Simulation summary

YMg4Pd (Cmcm)
functional: r2SCAN meta-GGA
formation energy: -0.33 eV per atom